Simulation summary

Ga₂B₂N₃As [Pmm2], at 2 GPa by rev-vdW-DF2 -> electron band mass 0.33 m0
AgAu₂Sn [F4̄3m] by LDA (VWN) -> density of states within about 0.2 eV of the Fermi energy 0.265 states/eV per atom, ⟨vF⟩ 9.628 10⁵ m/s